{"formula": "YAgS2(100) surface", "sg": "C2/m", "case": "13.0 Å film", "xc": "HSE06", "calculated band gap [eV]": 3.06}
{"formula": "LaLuB4C4", "sg": "P4/m", "xc": "PBEsol+D3(BJ)", "calculated band gap [eV]": 0.00}
{"formula": "CuAg3O4", "sg": "Fmmm", "xc": "PBEsol+DMFT", "remark": "doubtful: the run may have ended in a false, metastable or unconverged electronic or spin state", "calculated band gap [eV]": 0.00}
{"formula": "FrAsSe3(100) surface", "sg": "P2_1", "case": "14.8 Å film", "xc": "HSE06", "calculated band gap [eV]": 1.44}
{"formula": "Cs4KNaAs2", "sg": "P-6m2", "xc": "HSE06", "calculated band gap [eV]": 0.60}
{"formula": "Bi3SbS6", "sg": "Cmc2_1", "xc": "HSE06", "calculated band gap [eV]": 1.87}
{"formula": "Mg3Au2Zn4(010) surface", "sg": "C2/m", "case": "8.5 Å film", "xc": "N12", "calculated band gap [eV]": 0.00}
{"formula": "Sn2GeSi(001) surface", "sg": "P2_1/m", "case": "7.0 Å film, hydrogen-capped", "xc": "HSE12s", "calculated band gap [eV]": 1.33}